First-principles data

With PBEsol on rescaled r2SCAN geometries, we obtain for a freestanding 2.33-nm-thick (100)-oriented thin film of titanium nitride TiN (space group Fm-3m, no. 225) ([011] transport, 11 ML slab, 300 K) (remark: not checked against measurements) a ballistic conductance per width (Fermi level shifted by -0.2 eV) of 34.1 G₀/nm, a ballistic conductance per width (Fermi level shifted by -0.1 eV) of 35.5 G₀/nm, a ballistic conductance per width (Fermi level shifted by +0.1 eV) of 37.1 G₀/nm and a ballistic conductance per width (Fermi level shifted by +0.2 eV) of 38.1 G₀/nm.
Calculations on antipolar orthorhombic (Pbca) ZrO2 with La on 12.5% of the cation sites and compensating vacancies on 3.12% of the O sites, with the dopants filling adjacent cation planes in turn, normal to the polar phase's a axis (relaxed lattice, Zr28La4O62 simulation cell) with r2SCAN+rVV10 (remark: not checked against measurements) yield a shortest edge of the pseudocubic cell of 5.101 Å, a middle edge of the pseudocubic cell of 5.160 Å and a longest edge of the pseudocubic cell of 5.330 Å.
Calculations on a two-atom system of uncharged He and Mn in free space (ΔE = E_pair − ΣE_atom, lowest electronic state identified) with scalar-relativistic r2SCAN (remark: not checked against measurements) yield an interaction energy (2 Å apart) of 0.659 eV, an interaction energy (2.2 Å apart) of 0.458 eV, an interaction energy (2.4 Å apart) of 0.317 eV, an interaction energy (2.6 Å apart) of 0.217 eV, an interaction energy (2.8 Å apart) of 0.146 eV and an interaction energy (3 Å apart) of 0.096 eV.
Calculations on an O atom (bonded to 2 In and 2 Ga; 3.11 Å from the defect) at an O vacancy holding two H (charge 0; as two H on metals; the missing O was bonded to 1 In and 3 Ga; nearest metals Ga at 2.1 Å, Ga at 2.1 Å, In at 2.3 Å, Ga at 2.8 Å and In at 3.5 Å) in amorphous indium-gallium oxide (1:5 In:Ga) with DFT (r2SCAN) (remark: not checked against measurements; a learned potential made the glass; with the core hole its sign may differ) yield an initial-state O 1s binding-energy shift (relative to its element's mean in the defect-free film) of 0.17 eV and an initial-state O 1s binding-energy shift (relative to the same atom without the defect) of 0.00 eV.
With r2SCAN+rVV10, we obtain for a vacuum-separated ZrO2 (100) slab containing 2 cation planes and constructed from the non-centrosymmetric orthorhombic structure (space group Pca2_1) (top and bottom surfaces each losing 2 O per 26 Å² cell and gaining 2 F per O lost, polar direction c) (remark: not checked against measurements) an effective coordination number in cation layer 1 (counted from the surface, mean of both faces) of 6.6.
With r2SCAN with HSE06 band edges, we obtain for an As substitutional on N (As_N) in alpha-Si3N4 (6c site, 3 silicon neighbours, average distance 1.73 Å, chemical potentials fixed at the pure-element values) (remark: not converged with the cell's size; not checked against measurements) a formation energy with Fermi level in mid gap of 6.19 eV and a most stable charge with Fermi level in mid gap of 0.00 e.
With r2SCAN-D4//ωB97X-D3(BJ), we obtain for the gas-phase dissociation SiCl3(NHMe) → SiCl3 + NHMe (remark: not checked against measurements) a bond dissociation energy at 0 K of 4.08 eV.
With DD-RSH-CAM, we obtain for a Cu substitutional on Li (Cu_Li) in ferroelectric LiTaO3 (remark: this method missed its lab check on levels) a zero phonon line (hole capture at charge 0) of 4.83 eV, a relaxation energy (hole capture at charge 0) of 1.41 eV, a mean phonon energy (hole capture at charge 0) of 55 meV, a lower bound on the Huang Rhys factor (hole capture at charge 0) of 25.9, a classical barrier to nonradiative capture (hole capture at charge 0) of 2.07 eV and an emission peak if radiative (hole capture at charge 0) of 3.42 eV.
With ωB97M-V//ωB97X-D3(BJ), we obtain for the gas-phase dissociative ionization e⁻ + Si(NMe2)2 → Si(NMe2)⁺ + NMe2 + 2 e⁻ (remark: not checked against measurements) a thermochemical threshold energy at 0 K of 9.83 eV.
With r2SCAN molecular dynamics, we obtain for one impact of a neutral 50 eV Ar atom on clean (-111) surface of monoclinic HfO2 (normal incidence, impact parameters 0.83 Å to O (1.0 Å deep) and 1.46 Å to Hf (1.5 Å deep), slab at 0 K, depth measured from the topmost host atom, positive inward) (remark: one trajectory, not a mean) a distance from the projectile to its nearest atom (at 26.5 fs) of 1.64 Å, a distance from the projectile to its nearest atom (at 31.8 fs) of 1.85 Å, a distance from the projectile to its nearest atom (at 93.7 fs) of 2.21 Å, a distance from the projectile to its nearest atom (at 214.4 fs) of 2.27 Å, a distance from the projectile to its nearest atom (at 279.7 fs) of 2.55 Å and a distance from the projectile to its nearest atom (at 339.9 fs) of 3.99 Å.
With hybrid DFT (HSE06), we obtain for tetragonal (P42/nmc) ZrO2 with Ge on 9.38% of the cation sites (stress-free, one quasi-random Zr29Ge3O64 cell) (remark: not checked against measurements) a calculated band gap (counting any defect levels) of 5.82 eV.
With rev-vdW-DF2, we obtain for TaBr5 on unpassivated, bare Cu(111) (not dissociated, surface concentration 1.14E14 cm-2) (remark: the same calculation in r2SCAN+rVV10 missed its lab check) an adsorption energy (negative if bound) of -1.78 eV.
Calculations on an O atom (bonded to 1 Ga and 2 Zn at 1.84 to 1.91 Å) in a-InGaZnO4 cooled at a rate of 3 × 10¹² K/s (melt-quench model no. 4, without defects) with DFT (r2SCAN) (remark: such values missed their lab check; a learned potential made the glass) yield a quadrupole coupling C_Q of ¹⁷O of 5.82 MHz and a field-gradient asymmetry η of 0.44.
With DFT (r2SCAN), we obtain for an O atom (bonded to 1 In, 1 Ga and 2 Zn; 3.44 Å from the defect) at interstitial H (charge -1; as a hydroxyl; nearest metals Zn at 2.4 Å, Ga at 2.5 Å, Zn at 3.0 Å, In at 3.2 Å and Ga at 3.3 Å) in amorphous indium gallium zinc oxide with an atomic ratio of In:Ga:Zn = 4:2:3 (remark: such values missed their lab check; a learned potential made the glass; it may ionize in a larger cell; metals trap two of the electrons, and in HSE06 such forms are almost never as stable as charge +1; includes a lasting rearrangement of the glass) a quadrupole coupling C_Q of ¹⁷O of 2.80 MHz and a field-gradient asymmetry η of 0.15.
Calculations on the reaction SiH4* + Cl* → SiH3* + HCl* on Mo/Si-terminated tetragonal MoSi2(110) with r2SCAN+rVV10//rev-vdW-DF2 (remark: the same calculation in rev-vdW-DF2 missed its lab check; the top lies below the separated reactants or products) yield an activation barrier from the separately adsorbed reactants of 1.20 eV.
With r2SCAN+rVV10, we obtain for HF/monolayer MoS2, freestanding (not dissociated, surface concentration 0.72E14 cm-2) a net Bader charge on the adsorbate of -0.03 e and a vacuum level shift on adsorption of 0.39 eV.
With rev-vdW-DF2, we obtain for the band of the twist of SiH2 bonded to two Si (mixed with the rock of SiH3 bonded to Si; wag of SiH2 bonded to two Si; one mode per cell) at the reacting site after the step Si2H6(g) → Si2H5* + H* (at the two atoms of one dimer (bare Si and bare Si)) on Si (001) (2×1 phase, H-capped elsewhere) (cell area 2.4 nm²) (remark: the product may have lower forms) a harmonic wavenumber of 646 cm-1.
With transition-state theory on rev-vdW-DF2//r2SCAN+rVV10, we obtain for the etch step *AlF + HCl(g) → *AlF-Cl + H (on 1 O) (HCl splitting its H-Cl bond) on amorphous Al2O3 surface with 7.2 fluorine atoms per square nanometer (at a site with one Al that starts bonded to F at 1.78, O at 1.80, O at 1.88, O at 1.88 and O at 1.88 Å, 1.11 nm² cell) (remark: not checked against measurements; a lower path may exist; a surface atom is also pulled from its site; one patch of a glass that a learned potential made; one site of one small amorphous model; the surface is metastable, as it has a lower form) a log10 of the rate of crossing the barrier in s⁻¹ (from the gas at 1 Torr, per free site, 250 °C) of 4.9, a log10 of the rate of crossing the barrier in s⁻¹ (from the gas at 1 Torr, per free site, 600 °C) of 4.1, a log10 of the rate constant of crossing the barrier in s⁻¹ (from the adsorbed state, 25 °C) of 6.8, a log10 of the rate constant of crossing the barrier in s⁻¹ (from the adsorbed state, 250 °C) of 9.4 and a log10 of the rate constant of crossing the barrier in s⁻¹ (from the adsorbed state, 600 °C) of 10.9.
With hybrid DFT (HSE06), we obtain for vacancy-compensated Cr-doped Pca2₁ HfO2, Cr on 6.25% of cation sites and vacancies on 1.56% of O sites (cell and ions relaxed to zero stress, single Hf30Cr2O63 SQS cell, single-domain state, 1 along the long axis, 3 along P measured from the fluorite phase) (remark: not checked against measurements) a piezoelectric constant d33 of -2.4 pm/V, a piezoelectric constant d31 of -3.9 pm/V, a piezoelectric constant d32 of -1.1 pm/V, a piezoelectric constant d15 of -4.9 pm/V, a piezoelectric constant d24 of 4.3 pm/V and a piezoelectric constant d33,f of a clamped film (along c) of -3.67 pm/V.
Calculations on a Mo atom (in ClMoO2; bonded to 2 O and Cl, and to O of the surface) of the adsorbed product of the step O-H* + MoO2Cl2 → O-MoO2Cl* + HCl on (OH + H)/Si0.5Ge0.5(100) (Si–OH and Ge–H on each dimer, alternate sides of the row) (adsorption density 0.82 nm⁻²) with r2SCAN+rVV10 (remark: one random arrangement of the alloy; the product may have lower forms) yield a bond length Mo-O of 1.70 Å, a bond length Mo-Cl of 2.25 Å, a bond length Mo-O (to the surface) of 1.83 Å and a height above the adsorbate-free surface's top heavy atom of 1.0 Å.
Calculations on gaseous PtBr(CO) (name: bromo(carbonyl)platinum) with ωB97M-V//ωB97X-D3(BJ) yield a Br 4p share of the orbital emptied by vertical ionization of 83 %, a Pt 5d share of the orbital emptied by vertical ionization of 12 % and a root-mean-square radius of the orbital emptied by vertical ionization of 1.8 Å.
Calculations on gaseous CH2ClBr⁻ (doublet, in loosely held pieces, anion of: bromochloromethane) with ωB97X-D3(BJ) yield a shortest C-H distance of 1.087 Å, a C-Cl distance of 1.708 Å and a C-Br distance of 3.655 Å.
With RPBE + defect scattering theory, we obtain for aluminum-site chlorine in Al3Lu (space group Pm-3m, #221) (remark: not checked against measurements) a residual resistivity in the dilute limit of 21.0 μΩ cm per at.%.
With rev-vdW-DF2//r2SCAN+rVV10, we obtain for EtNH2 adsorbed on bare Ge(100), with buckled dimers (p(2×2)) (not dissociated, surface concentration 0.78E14 cm-2) (remark: the same calculation in r2SCAN+rVV10 missed its lab check) an adsorption energy (negative if bound) of -1.30 eV.
With RPBE//rev-vdW-DF2, we obtain for the NiSi(111) surface reaction SiH3N(C(CH3)(NCH(CH3)2))(CH(CH3)2) → iPr-amd + SiH3 (Ni/Si termination, all species adsorbed) (iPr-amd: N,N'-diisopropylacetamidinate) an energy of the transition state relative to the gas-phase reactant of 1.51 eV.
Calculations on gaseous MoHCl3(thf)2 (thf: tetrahydrofuran) with ωB97M(2)//PBE0-D3(BJ) yield an energy of the broken-symmetry singlet relative to the triplet of 42.0 kJ/mol.
Calculations on TaH5⁻(g) → TaH4(g) + H⁻(g) with ωB97M-V//ωB97X-D3(BJ) (remark: not checked against measurements) yield a dissociation energy at 0 K of 3.26 eV.
Calculations on an interstitial H atom (H_i) in zinc selenide ZnSe with r2SCAN with HSE06 band edges yield a highest stable charge of 1 e and a lowest stable charge of -1 e.
With r2SCAN on r2SCAN+rVV10 geometries, we obtain for the reaction Si-O + HF → Si-F + H-O of one molecule with one Si-O bond in bond-switch-generated a-SiO2 of normal density (scissile bond of 1.64 Å chosen to give a low-energy product, attacked Si center 4-fold coordinated by O, departing O 2-fold by Si with a bond angle of 143°) (remark: barely checked against measurements; the glass is a bond-switching model; probably about 0.2 eV too low, to judge by coupled cluster on molecules) a transition-state energy (relative to the free gas and the empty glass) of 0.70 eV and an activation barrier (from the molecule's lowest state beside the bond) of 0.96 eV.
With RPBE//rev-vdW-DF2, we obtain for SiF3N(CH3)2 dissociation into N(CH3)2 and SiF3 on the Si-terminated (011) surface of MnP-type RhSi (lattice axes b < a < c) (remark: not checked against measurements) a reaction energy (each species adsorbed separately) of -0.63 eV.
Calculations on the gas-phase dissociation MnMe(CO)3⁻ → MnMe(CO)2⁻ + CO with ωB97M-V//ωB97X-D3(BJ) (remark: not checked against measurements; the double hybrid and the other functionals disagree; spin-contaminated) yield a dissociation energy at 0 K of 0.89 eV.
Calculations on the nickel zinc silicide Ni2Zn3Si (space group Fd-3m, no. 227) (r2SCAN-relaxed structure) with PBEsol + Boltzmann transport with a constant mean free path (remark: not checked against measurements) yield a transverse orbital magnetoresistance Δρ/ρ (averaged over three axes, with field times mean free path at 100 T nm) of 3.8 %, a transverse orbital magnetoresistance Δρ/ρ (averaged over three axes, with field times mean free path at 1000 T nm) of 52 %, a longitudinal orbital magnetoresistance Δρ/ρ (averaged over three axes, with field times mean free path at 100 T nm) of 2.4 % and a longitudinal orbital magnetoresistance Δρ/ρ (averaged over three axes, with field times mean free path at 1000 T nm) of 35 %.